PET-OMat-S+D3(BJ) (machine-learned potential) run on BiInSe3 (C2/m), atomically thin sheet, 1 layer thick finished: cleaving energy = 0.37 J m⁻²